First-principles data

At the MS-PBEl level, Sn$_3$Zn$_2$Te$_5$ in R-3m (at 6 GPa) shows a calculated energy gap of 0.00 eV.